formula & symmetry & case & method & result \\
\hline
monoclinic Mg2TaN3 & C2/c, No. 15 & - & r2SCAN shifted to the HSE06 gap & long-wavelength refractive index 2.35; ε_inf 5.50; real refractive index (589 nm) 2.46; static electronic birefringence 0.201; birefringence at 589 nm 0.258; V-number 15 \\
orthorhombic Pu(HF2)F2 & Cmcm, No. 63 & - & r2SCAN shifted to the HSE06 gap & refractive index n_a at 589 nm 1.52; refractive index n_b at 589 nm 1.52; refractive index for 589 nm light polarised parallel to the c-axis 1.51 \\
tetragonal Y2RuIr3P4 & P-4m2, No. 115 & Ir-193 Mossbauer data & r2SCAN meta-GGA & ⟨δ⟩ relative to Ir metal 0.32 mm/s \\
triclinic C20H20N2O8Zn & P-1, No. 2 & - & HSE06 hybrid DFT & calculated minimum direct energy gap 2.65 eV; calculated SOC-corrected band gap 2.63 eV \\
tetragonal LaFe2SiP & I4mm, No. 107 & - & r2SCAN meta-GGA & magnetic moment 0.00 μ_B/atom \\
tetragonal Ba2Pt4In3Ge & P-4m2, No. 115 & - & r2SCAN meta-GGA & average QTAIM charge of Ba 1.33 e; average QTAIM charge of Pt -1.14 e; average QTAIM charge of In 0.58 e; average QTAIM charge of Ge 0.14 e \\
Cu5Ga & C2/m & - & r2SCAN meta-GGA & Cu 3d projected DOS at the Fermi level (states/eV per Cu atom) 0.10; Ga 4s projected DOS at the Fermi level (states/eV per Ga atom) 0.087; Ga 4p projected DOS at the Fermi level (states/eV per Ga atom) 0.47 \\
monoclinic Co2PtNb4Se12 & C2/m, No. 12 & - & r2SCAN+rVV10 & occupied Se 4p band center relative to the Fermi level -3.37 eV \\